F-decorated V_N near the interface between Al₂O₃ and GaN(0001), 1.5 Å into the GaN from interface 1, the Ga face, (0001), of GaN against Al2O3 by HISS (remark: one site in one model; the defect moves or rebonds away from this site; includes a wider rearrangement of the stack; a lower state of another sort isn't counted; not checked against measurements) -> energy cost of removing the bound F as a free atom with the Fermi energy at the valence band edge Ev of GaN 2.18 eV
N replacing O, plus added F, near the interface of an amorphous SiO₂ layer on amorphous InGaZnO₄, 3.0 Å into the amorphous InGaZnO4 from interface 1 by HSE (remark: one site in one model; not checked against measurements) -> detachment energy of fluorine as a free atom when the Fermi level lies at the conduction band edge of amorphous InGaZnO₄ 3.00 eV
Si_2Ge≡Ge• dangling bond with added F, near the SiO₂/relaxed Si₀.₅Ge₀.₅(001) interface, 0.6 Å into the Si0.5Ge0.5 from interface 2 by r²SCAN (remark: one site in one model; the site was built around H, so may be tight; a lower structure may be missing; not checked against measurements) -> binding energy of F relative to a free F atom (positive if bound), charge state 0 before and after binding 4.74 eV, energy cost of removing the bound F as a free atom with the Fermi energy at the valence band edge Ev of Si₀.₅Ge₀.₅ 4.74 eV, energy gain on capture of a neutral F atom from vacuum (Fermi level at the centre of the Si₀.₅Ge₀.₅ gap, positive if exothermic) 4.70 eV, binding energy relative to an isolated F atom with the Fermi level at the conduction band minimum of Si₀.₅Ge₀.₅ (positive = bound) 4.41 eV
an O vacancy with added F near the interface of Al2O3 on In-terminated InP(001), 0.1 Å into the amorphous Al2O3 from interface 1, the upper cation-terminated (001) face of InP against Al2O3 by r²SCAN (remark: one site in one model; includes a wider rearrangement of the stack; not checked against measurements) -> binding energy of F relative to a free F atom (positive if bound), charge state +1 before and after binding 7.11 eV, binding energy of F relative to a free F atom (positive if bound), charge state 0 before and after binding 5.67 eV, binding energy of F relative to a free F atom (positive if bound), charge state -1 before and after binding 5.64 eV, energy gain on capture of a neutral F atom from vacuum (Fermi level at the centre of the InP gap, positive if exothermic) 6.62 eV, binding energy relative to an isolated F atom with the Fermi level at the conduction band minimum of InP (positive = bound) 6.12 eV
N replacing O, plus added F, near the interface of an amorphous HfO₂ layer on amorphous In₂O₃, 0.6 Å into the amorphous In2O3 from interface 1 by HISS (remark: one site in one model; includes a wider rearrangement of the stack; not checked against measurements) -> binding energy of F relative to a free F atom (positive if bound), charge state +2 before and after binding 3.55 eV
F-decorated V_O near the interface between amorphous Al₂O₃ and the (-201) face of β-Ga₂O₃, 1.0 Å into the amorphous Al2O3 from interface 2 by r²SCAN (remark: one site in one model; not checked against measurements) -> binding energy of F relative to a free F atom (positive if bound), charge state +1 before and after binding 7.61 eV
V_N+F near the h-BN/1L-MoS₂ interface, 1.8 Å into the h-BN from interface 1 by HISS (remark: one site in one model; includes a wider rearrangement of the stack; its depth differs with its charge; not checked against measurements) -> Eb relative to an isolated F atom (positive if bound), EF at the conduction-band minimum of monolayer MoS₂ 5.18 eV
V_O–F complex near the a-Al₂O₃/a-SiO₂ interface, 2.1 Å into the amorphous Al2O3 from interface 1 by HSE (remark: one site in one model; includes a wider rearrangement of the stack; not checked against measurements) -> detachment energy of fluorine as a free atom when the Fermi level lies at the conduction band edge of amorphous Al₂O₃ 6.68 eV
C replacing O, plus added F, near the interface of an amorphous HfO₂ layer on amorphous InGaZnO₄, 3.1 Å into the amorphous InGaZnO4 from interface 1 by HISS (remark: one site in one model; includes a wider rearrangement of the stack; its depth differs with its charge; not checked against measurements) -> binding energy of F relative to a free F atom (positive if bound), charge state +3 before and after binding 3.28 eV
oxygen vacancy with an added fluorine atom near the interface of orthorhombic Hf₀.₅Zr₀.₅O₂(100) deposited on amorphous SiO₂, 0.3 Å into the orthorhombic Hf0.5Zr0.5O2 from interface 2 by HSE (remark: one site in one model; the defect moves or rebonds away from this site; includes a wider rearrangement of the stack; not checked against measurements) -> binding energy of F relative to a free F atom (positive if bound), charge state +1 before and after binding 6.09 eV, binding energy (positive if bound) relative to a free F atom (Fermi level at the VBM of orthorhombic Hf0.5Zr0.5O2) 1.66 eV, binding energy (positive if bound) relative to a free F atom (Fermi level at mid-gap of orthorhombic Hf0.5Zr0.5O2) 4.44 eV, binding energy (positive if bound) relative to a free F atom (Fermi level at the CBM of orthorhombic Hf0.5Zr0.5O2) 3.17 eV
C replacing O, plus added F, near the interface of an amorphous Al₂O₃ layer on amorphous InGaZnO₄, 2.8 Å into the amorphous InGaZnO4 from interface 1 by HISS (remark: one site in one model; includes a wider rearrangement of the stack; an unsure charge correction; not checked against measurements) -> F binding energy with EF at the valence band edge of a-InGaZnO₄ (free-atom reference, positive = bound) 1.06 eV, binding energy of F relative to a free F atom (positive if bound), Fermi level at midgap of amorphous InGaZnO₄ 2.84 eV
an O vacancy with added F near the interface of SiO2 on Si(001) (model 3), 5.6 Å into the amorphous SiO2 from interface 1 by r²SCAN (remark: one site in one model; not checked against measurements) -> binding energy of F relative to a free F atom (positive if bound), charge state 0 before and after binding 4.58 eV, fluorine binding energy referenced to the free atom for a Fermi level at the silicon valence band edge (positive when bound) 5.30 eV, dissociation energy to release a free F atom with the Fermi level at midgap of Si (positive if bound) 4.92 eV, E_bind (isolated F atom reference, EF = E_CBM(Si), > 0 if bound) 4.58 eV
an O vacancy with added F near the interface of amorphous Al2O3 on monolayer WSe2, 1.7 Å into the amorphous Al2O3 from interface 1 by HSE06+D3(BJ) (remark: one site in one model; not checked against measurements) -> binding energy of F relative to a free F atom (positive if bound), charge state +1 before and after binding 6.95 eV, binding energy of F relative to a free F atom (positive if bound), charge state 0 before and after binding 5.24 eV, energy to remove the bound F as a free atom, with EF at mid-gap in monolayer WSe₂ 6.00 eV
V_O–F complex near the a-La₂O₃/a-SiO₂ interface, 1.8 Å into the amorphous La2O3 from interface 1 by HISS (remark: one site in one model; the defect moves or rebonds away from this site; a lower structure may be missing; includes a wider rearrangement of the stack; an unsure charge correction; not checked against measurements) -> F binding energy with EF at the valence band edge of a-La₂O₃ (free-atom reference, positive = bound) 6.17 eV
O vacancy with added F near the interface of SiO₂ on Si₀.₇₅Ge₀.₂₅(110) strained to Si, 0.3 Å into the amorphous SiO2 from interface 1 by HISS (remark: one site in one model; includes a wider rearrangement of the stack; not checked against measurements) -> binding energy of F relative to a free F atom (positive if bound), charge state -1 before and after binding 5.77 eV